Formula & Case & Method & Bader charge of As (ground state) [e] & Change in the Bader charge of As (from the perfect crystal) [e] \\
\hline
zinc-blende gallium monoarsenide & oxygen-on-arsenic substitution paired with a magnesium-on-gallium substitution, charge -2, atom: As with 3 Ga at 2.42 to 2.44 Å and 1 Mg at 2.69 Å, 2.7 Å from the defect & r²SCAN & -0.86 & -0.19 \\